{"compound": "(310)-oriented tetragonal La₂ScSi₂ surface", "space_group": "P4/mbm", "method": "r2SCAN+rVV10", "surface energy [J/m²]": 1.3}
{"compound": "monoclinic TiSeI", "space_group": "P2₁/m", "method": "r2SCAN+rVV10", "V/N [A^3/atom]": 27}
{"compound": "cubic Y₄IrCu₃", "space_group": "Im3̄m", "method": "r2SCAN", "total magnetic moment per atom [μ_B/atom]": 0.0}
{"compound": "(101)-oriented orthorhombic Ba₃PdZn₂ surface", "space_group": "Pnma", "method": "r2SCAN", "surface energy [J/m²]": 0.3}